Si(111), with one H on each top Si atom, 1.15 nm² cell
functional: HSE06//r²SCAN+rVV10
highest occupied level of the slab (relative to vacuum): -5.15 eV
lowest unoccupied level of the slab (relative to vacuum): -3.44 eV

α-cristobalite SiO2(101) surface with 4.9 single silanol groups/nm², reaction O-H* + InCl3 → O-InCl2* + HCl (first ligand exchange), 1.63 nm² surface cell
functional: r²SCAN+rVV10
highest occupied level of the slab (before the step, relative to vacuum): -8.31 eV
lowest unoccupied level of the slab (before the step, relative to vacuum): -1.59 eV
change in the cell's outward dipole (at the transition state, from the surface before the step): -0.42 e Å